compound	system	functional	remark	result
Si dangling bond with two Ge back bonds and one Si back bond near the interface between a HfO2/SiO2 stack and Si0.75Ge0.25(001) strained to the Si lattice constant	0.6 Å into the Si0.75Ge0.25 from interface 4, the lower (001) face of Si0.75Ge0.25 against SiO2, total charge 0, reaction: Si• + HCl → Si-Cl + H	HISS	one path at one site in one model; a route with other bond changes is lower; the released atom ends up bonded, not free; not checked against measurements	forward activation energy 0.71 eV; reverse barrier 1.01 eV
amorphous InGaZnO4 with 6.9 OH per nm²	reaction O-Si(OEt)3* + H2O → O-Si(OH)(OEt)2* + EtOH (co-reactant's ligand exchange; following O-H* + Si(OEt)4 → O-Si(OEt)3* + EtOH; the grafted Si is bonded to one O of the surface), 1.16 nm² cell	transition-state theory on r2SCAN+rVV10	this method missed its lab check on barriers; one patch of a glass that a learned potential made; the barrier may be largely the molecule's release from another site	base-10 logarithm of the rate constant (s⁻¹) at 400 °C, with the adsorbed state as the initial state 2.4
α-GaN	gallium-site lithium (Li_Ga), charge +1, spin 3/2, about Cs symmetry, nucleus: N with 3 Ga at 1.95 Å and 1 Li at 2.20 Å, with the most spin, mean of 3 alike	DFT-HSE06	a lower, rearranged state exists; the ground state is unsure	atomic p spin population ρp (PAW sphere) 0.481 electrons
gas-phase dissociative electron attachment e⁻ + MoCl2(NCMe) → MoCl2⁻ + MeCN	NCMe: acetonitrile	CCSD(T)//ωB97X-D3(BJ)	not checked against measurements; some of this molecule's thresholds have a large triples correction	0 K thermochemical threshold energy -0.72 eV
Ru(0001) at zero adsorbate coverage	etch step CF4(g) → CF3 (on 1 Ru) + F (on 3 Ru) (CF4 breaking its C-F bond), 1.01 nm^2 surface supercell	rev-vdW-DF2//r2SCAN+rVV10	not checked against measurements	intrinsic barrier from the adsorbed state 1.57 eV; energy of the TS referenced to the separated reactants 1.45 eV; reverse barrier 2.21 eV; Ea,overall (largest rise from any state to a later one) 1.57 eV
surface dissociation step COOH* + * → CO2* + H* on N/Ti-terminated TiN(100)	-	r2SCAN+rVV10//rev-vdW-DF2	the same calculation in rev-vdW-DF2 missed its lab check	transition-state energy relative to the adsorbed reactant 1.03 eV
amorphous In-Zn oxide (In:Zn = 1:3)	In atom (bonded to 5 O; to 6 O without the defect; 2.91 Å from the defect) at interstitial H (charge +1; as a hydroxyl; nearest metals Zn at 2.3 Å, In at 2.5 Å, Zn at 2.7 Å, Zn at 2.7 Å and Zn at 2.8 Å)	DFT-r2SCAN	such values missed their lab check, which had only other elements; a learned potential made the glass; includes a lasting rearrangement of the glass	¹¹⁵In NQCC (C_Q) 284 MHz; asymmetry parameter η of the electric field gradient tensor 0.75
β-Si3N4	vacancy–silicon defect pair (V_N–Si_N), at N sites with 3 Si neighbors (average 1.73 Å) and 3 Si neighbors (average 1.74 Å), spin moment 1 μB in the +1 charge state and 0 μB in the 0 charge state, with the 0 charge state in a metastable structure	HISS	from an extrapolated curve; such barriers missed their lab check, and real ones can be far lower	classical hole capture barrier at charge 0 from the configuration coordinate diagram 0.71 eV
Nb at the Σ5 (210)[001] symmetric tilt grain boundary in bcc Mo	most stable site, one solute atom per 0.89 nm²	DFT-r2SCAN	-	shortest Nb-Mo distance from the solute 2.75 Å; Bader charge of solute Nb 0.75 e; V_Voronoi of the Nb solute 18.5 Å3
clean (0001)-oriented α-Al2O3 surface	surface O atom (bonded to 5 Al; 2.2 Å below the adsorbate-free surface's top heavy atom; one of 3 alike) beside intact adsorbed hexafluorobutadiene, adsorbate coverage of 0.73 per nm²	r2SCAN on r2SCAN+rVV10 geometries	-	ground-state Bader charge of O -1.69 e; Q_Bader of O (final state, incl. core-hole charge) -0.99 e; difference between the highest and lowest initial-state O 1s shifts of like atoms 0.38 eV
SiHOC(CH3)(CHC(CH3)(O)) adsorbed on Ni/Si-terminated NiSi(010) (axes b < a < c)	-	optB88-vdW//rev-vdW-DF2	the same calculation in rev-vdW-DF2 missed its lab check	formation energy referenced to gas-phase CH4, H2O, SiH4 and H2 2.22 eV
MoS2 monolayer with an Cl adatom density of 11.5 nm⁻²	reaction HCl(g) → Cl(surface) + 1/2 H2(g), 1.40 nm^2 surface supercell	rev-vdW-DF2//r2SCAN+rVV10	not checked against measurements; a rebuilt layer, which a real surface needn't reach	average ΔE of reaction over the coverage range from zero to the present coverage 0.87 eV